DFT results

formula, space group, theory, net moment without the 4f moments of Pm [μB per formula unit]
CePmS3, Pnma, DFT-r2SCAN, 0.00